First-principles data

We ran r2SCAN with HSE06 band edges on interstitial H in scheelite SrWO4 [I41/a] (in the growth that favours it most) and found that its ΔEf(q = +1) with the Fermi energy at the VBM is -1.84 eV, its ΔEf(q = 0) with the Fermi energy at the VBM is 2.47 eV and its ΔEf(q = -1) with the Fermi energy at the VBM is 6.57 eV.